{"compound": "ZrNbGe", "space_group": "P4/nmm", "method": "r2SCAN", "cell parameter a [Å]": 3.850, "unit-cell edge length c [Å]": 7.570, "density ρ [g cm⁻³]": 7.599, "mean nearest-neighbour distance [Å]": 2.772, "mean separation ⟨d⟩ between niobium and its 8 closest neighbors [Å]": 2.745}